Q: What does r²SCAN+rVV10//rev-vdW-DF2 give for ring-C6 adsorbed on Si-terminated C54-TiSi2(111) (ring-C6: a ring of bare carbon atoms) (remark: the same calculation in rev-vdW-DF2 missed its lab check; the surface itself rearranges)?
A: The reaction energy of formation from gaseous CH4 and gaseous H2 is 12.15 eV.

Task: estimate the rev-vdW-DF2 result for SiH adsorbed on Rh(111) with a precoverage of 7.9 CO nm⁻² (1.01 nm² cell) (remark: this method missed its lab check on clean surfaces).
Answer: reaction energy of formation from gaseous SiH4 and gaseous H2 -1.38 eV and change in E_ads with respect to the pristine surface (positive = less strongly bound) 0.47 eV

Q: What does HSE06 hybrid DFT give for amorphous indium gallium zinc oxide (In:Ga:Zn = 1:4:1 in atomic ratio) with interstitial oxygen (at a site where it rests at charge 0 as a peroxide ion, with O bonded to Ga at 1.91 Å, Zn at 1.94 Å, and O bonded to Ga at 1.86 Å, In at 2.26 Å, Fermi level at the conduction band minimum, against ½O2) (remark: a learned potential made the glass; not checked against measurements, and a related check on crystals missed; a single hole may be bound too weakly; one site in one model)?
A: The formation energy in charge state -1 is 0.29 eV.

Task: estimate the HSE06 (relaxed in HSE06) result for F interstitial in amorphous InGaZnO4 (at a site where it rests at charge -1 as a fluoride ion, with F bonded to Ga at 1.92 Å, Zn at 2.12 Å, Fermi level at the conduction band minimum, against ½F2) (remark: a learned potential made the glass; not checked against measurements; one site in one model).
Answer: formation energy in charge state -1 -3.17 eV

Task: estimate the optB88-vdW//rev-vdW-DF2 result for AlHF adsorbed on Mo(110) (remark: the same calculation in rev-vdW-DF2 missed its lab check; some starts fell apart, so it may be short-lived).
Answer: ΔE_f vs. Al(s) and HF(g) -3.00 eV

Q: What does HSE06 hybrid DFT give for a molecule of O2 occupying an interstice in an amorphous oxide of In and Ga in the atomic ratio 1:2 (at a site beside a void where it rests at charge 0 as a triplet O2 molecule, with O bonded to no metal, and O bonded to no metal, Fermi level at the conduction band minimum, against O2 gas) (remark: a learned potential made the glass; not checked against measurements, and a related check on crystals missed; without dispersion; one site in one model; includes a lasting rearrangement of the glass)?
A: The formation energy in charge state -2 is -0.58 eV.

Task: estimate the HSE06 (relaxed in HSE06) result for Cl on O's site in amorphous In-Ga-Zn oxide (In:Ga:Zn = 1:1:2) (at an O site originally bonded to Zn at 1.98 Å, In at 2.11 Å, Zn at 2.13 Å, In at 2.21 Å, Fermi level at the conduction band minimum, against ½Cl2 and ½O2) (remark: a learned potential made the glass; not checked against measurements; one site in one model).
Answer: formation energy in charge state +1 1.93 eV and formation energy in charge state -1 4.61 eV

Task: estimate the RPBE//rev-vdW-DF2 result for the MoO2(HCl)NCl adsorbate on the mixed molybdenum/nitrogen termination of beta-Mo2N(001) (remark: the same calculation in rev-vdW-DF2 missed its lab check; some starts fell apart, so it may be short-lived).
Answer: ΔE_form, energy zero set by solid Mo and HCl, NH3, H2O and H2 gases -2.32 eV

Task: estimate the r²SCAN+rVV10//rev-vdW-DF2 result for CHC surface species on an Al3Ta(110) slab with aluminum termination (remark: the same calculation in rev-vdW-DF2 missed its lab check).
Answer: reaction energy of formation from gaseous CH4 and gaseous H2 3.60 eV

Task: estimate the rev-vdW-DF2 result for the SiHI2 adsorbate on the Si termination of TiSi(210) (axis convention b < c < a) (remark: this method missed its lab check; a bond is so stretched that an adsorbate may be little more than its pieces; some starts fell apart, so it may be short-lived).
Answer: formation energy (gas-phase references: HI, SiH4, H2) -3.39 eV

Task: estimate the r2SCAN meta-GGA result for hydrogen interstitial near the interface of nitrided SiO2 on polar 4H-SiC surfaces (1.1 Å into the amorphous SiO2 from interface 1, the Si face, (0001), of 4H-SiC against nitrided SiO2, bonded to 1 C at charge +2, bonded to 1 Si at charge -1, Fermi level at the VBM of 4H-SiC, against H2 molecules) (remark: one site in one model; includes a wider rearrangement of the stack; not checked against measurements).
Answer: defect formation energy in charge state +2 -1.40 eV

Q: What does HSE06 (relaxed in HSE06) give for a-In-Zn-O (In:Zn = 1:2) containing an H_i defect (mean over sites, Fermi level at the conduction band minimum, against ½H2) (remark: a learned potential made the glass; not checked against measurements; some of its traps are shallow in r2SCAN, and may ionise in a larger cell)?
A: The formation energy in charge state -1 is 0.85 eV and the defect formation energy ΔE_f(q = -1) with q = -1 limited to hydride geometries is 1.23 eV.